r2SCAN on r2SCAN+rVV10 geometries run on hydroxylated m-HfO2(-111) surface with terminal OH, bridging OH and H2O coverages of 2.3, 2.3 and 2.3 nm⁻², surface O atom (bonded to Hf, and to Si of the adsorbate; accepting an H bond from O; 0.3 Å below the adsorbate-free surface's top heavy atom) beside the adsorbed product of the step O-H* + SiH(NMe2)3 → O-SiH(NMe2)2* + HNMe2, adsorption density 0.76 nm⁻² (remark: the product may have lower forms) finished: Q_Bader of O (ground state) = -1.51 e, final-state partial charge on O from Bader analysis, including the charge of the core hole = -0.88 e
r²SCAN run on alpha-Al2O3 (space group R-3c), nearest-neighbor Hf_Al–C_O pair, charge +1, atom: O with 3 Al at 1.81 to 2.12 Å and 1 Hf at 1.97 Å, 2.0 Å from the defect finished: QTAIM atomic charge of O in the ground state = -1.54 e, defect-induced change in the Bader charge on oxygen = 0.13 e
r²SCAN run on alpha-quartz SiO2 (space group P3221), Hf on Si's site next to interstitial Na, charge +1, atom: O with 1 Si at 1.62 Å, 1 Hf at 1.96 Å and 1 Na at 2.48 Å, 2.0 Å from the defect finished: QTAIM atomic charge of O in the ground state = -1.48 e, defect-induced change in the Bader charge on oxygen = 0.15 e
r2SCAN on r2SCAN+rVV10 geometries run on adsorbate-free hexagonal La2O3(0001), surface O atom (bonded to 3 La, and to C of the adsorbate; 0.4 Å above the adsorbate-free surface's top heavy atom) beside intact adsorbed hexafluoroacetylacetone (enol), adsorption density 0.83 nm⁻² finished: Q_Bader of O (ground state) = -1.28 e
r2SCAN on r2SCAN+rVV10 geometries run on pristine β-Ga2O3(010), surface O atom (bonded to 4 Ga; 1.5 Å below the adsorbate-free surface's top heavy atom) beside reacted BCl3 (split into BCl2 (on Ga and O) and Cl (on Ga)), adsorption density 0.73 nm⁻² (remark: the surface is metastable, as it has a lower form; other products may be lower) finished: Q_Bader of O (ground state) = -1.30 e, final-state partial charge on O from Bader analysis, including the charge of the core hole = -0.82 e
r²SCAN run on monoclinic O2Zr (space group P2_1/c), nearest-neighbor Ti_Zr–La_Zr pair, charge -1, atom: O with 1 Ti at 1.81 Å, 1 Zr at 2.16 Å and 1 La at 2.35 Å, 1.8 Å from the defect finished: QTAIM atomic charge of O in the ground state = -1.21 e, defect-induced change in the Bader charge on oxygen = 0.09 e